{"compound": "TaSi", "space_group": "P2₁3", "method": "HSE", "density of states N(E) averaged over approximately EF ± 0.2 eV [states/eV per atom]": 0.239}